Computed values

Compound & Space group & Case & Method & Result \\
\hline
trigonal GaAlAsSb & P3m1, no. 156 & - & LDA & computed min. direct gap 0.176 eV \\
tetragonal CaCu$_{2}$Si$_{2}$(100) slab & I4/mmm, no. 139 & film 8.1 angstroms in thickness & r²SCAN & DOS within ~0.2 eV of E$_{F}$ 0.394 states/eV per atom \\